Simulation summary

Task: estimate the PBE0-D3(BJ) result for gaseous CH3F.
Answer: C-H internuclear separation (center-ligand) 1.091 Å, C-F internuclear separation (center-ligand) 1.378 Å, intrinsic atomic orbital partial charge on the central carbon -0.20 e and q_Bader(C), central atom 0.60 e

Q: What does ωB97M-V/SMD//B3LYP-D4 with 12 explicit outer waters give for the water-solvated [Ni(C2H3O2)(OH)(H2O)4] complex (octahedral, triplet, ligand bound by 1 carboxyl O; ligand, in any protonation state: acetate)?
A: The total IAO charge on the outer water molecules is -0.06 e.

Q: What does r²SCAN give for RuAl (space group Pm-3m) (in tension along [111], other stresses relaxed) (remark: run without spin, though a magnetic state lies lower at the highest stress)?
A: The length of the most stretched Ru–Al bond at 0% tensile strain is 2.582 Å, the length of the most stretched Ru–Al bond at 1% tensile strain is 2.607 Å, the length of the most stretched Ru–Al bond at 2.5% tensile strain is 2.646 Å, the length of the most stretched Ru–Al bond at 5% tensile strain is 2.711 Å, the length of the most stretched Ru–Al bond at 7.5% tensile strain is 2.775 Å and the length of the most stretched Ru–Al bond at 10% tensile strain is 2.840 Å.

Task: estimate the rev-vdW-DF2 on r²SCAN+rVV10 geometries result for one He atom on free-standing monolayer 1H-MoS2 with two S vacancies, one in each face and as close as they can be (remark: r2SCAN+rVV10 missed its lab check on the few such cases measured).
Answer: E_ads (physisorption, negative = bound) -0.025 eV

Q: What does HSE06 give for one extra H2O molecule (intact or dissociated into two OH groups) in low-density a-InGaZnO4 (5.53 g/cm³) (at a site beside a void where it rests at charge 0 as two hydroxyls, with O bonded to Ga at 1.94 Å, In at 2.27 Å, and O bonded to Zn at 1.94 Å, In at 2.09 Å, Fermi level at the conduction band minimum, against water vapour) (remark: a learned potential made the glass; not checked against measurements, and a related check on crystals missed; without dispersion; one site in one model)?
A: The E^f (q = 0) is -1.40 eV.

Task: estimate the r²SCAN result for a substitutional nitrogen impurity (N_O) in an amorphous oxide of In and Zn in the atomic ratio 1:5 (O site with Zn nearest neighbors at 1.95, 1.96, 1.96 and 2.01 Å before doping, EC − EF = 0, energies referred to ½N2 and ½O2) (remark: a learned potential made the glass; not checked against measurements, and a related check on crystals missed; one site in one model).
Answer: E^f (q = +1) 5.06 eV and E^f (q = -1) 4.21 eV

Task: estimate the r²SCAN on r²SCAN+rVV10 geometries result for a missing N atom at the 180° domain boundary on (10-10) in wurtzite-phase AlN (zigzag IDB* held planar during migration, +4% biaxial strain normal to the polar axis, one defect in charge state +1 per 94 Å² of boundary) (remark: not checked against measurements; uncorrected for its images' field, which can attract the wall).
Answer: easier-direction activation barrier for a domain-wall step across the defect 1.779 eV, barrier to the wall stepping through the defect in the less favorable direction 1.953 eV, overall energy barrier for the domain wall to pass the defect, easier direction 2.196 eV and overall migration barrier of the domain wall past the defect in the harder direction 2.212 eV

Q: What does ωB97M-V/SMD//B3LYP-D4 with no outer waters give for aqueous [Ru(C3H4N2)(H2O)5]²⁺ (octahedral, singlet, ligand bound by 1 ring N, protonated at ring N; ligand, in any protonation state: imidazole)?
A: The Ru-N(ring) bond order (Wiberg) is 0.47, the min. Ru–O(aqua) Wiberg bond order (WBO) is 0.23 and the highest WBI among the Ru–H2O bonds is 0.29.

Q: What does r²SCAN give for palladium at the Σ5 (210)[001] symmetric tilt grain boundary in bcc molybdenum (replacing the most tightly squeezed molybdenum atom, one solute atom for every 0.89 nm²) (remark: this method missed its lab check)?
A: The segregation energy relative to a substitutional site in bulk Mo (negative = favorable segregation) is -0.78 eV.

Q: What does r²SCAN-D4//ωB97X-D3(BJ) give for the gas-phase dissociative ionization e⁻ + Mg(NEt2)(OH) → Mg(NEt2)⁺ (rearranged) + OH + 2 e⁻ (remark: not checked against measurements)?
A: The thermochemical onset at 0 K is 11.14 eV.

Task: estimate the r²SCAN+rVV10 result for the etch step (*O)2SiF2 + Cl2(g) → (*O)SiClF2 + *OCl (Cl2 breaking the Si-O back bond; once the site has reacted with 1 HF) on amorphous SiO2 with a surface OH concentration of 4.1 × 10¹⁴ cm⁻² (Si site with initial bond lengths Si-F 1.57, 1.58 Å and Si-O 1.61, 1.61 Å, breaking the 1.61 Å bond, 1.45 nm² cell) (remark: one patch of a glass that a learned potential made; one site of one small amorphous model; the surface is metastable, as it has a lower form; so low a frequency is only rough).
Answer: TS imaginary frequency (lower bound) 109 cm^-1

Q: What does r²SCAN give for oxygen vacancy with incorporated fluorine near the interface of amorphous SiO2 on amorphous InGaZnO4, model 2 (0.5 Å into the a-InGaZnO4 from interface 2) (remark: one site in one model; the defect moves or rebonds away from this site; a lower structure may be missing; not checked against measurements)?
A: The reaction energy for defect passivation using F2 molecules as source or sink of atoms, Fermi level at the middle of the amorphous InGaZnO4 band gap (exothermic negative) is -3.25 eV and the energy of reaction for passivation from HF with 1/2 H2 given off, Fermi energy at midgap of amorphous InGaZnO4 (negative = exothermic) is -0.43 eV.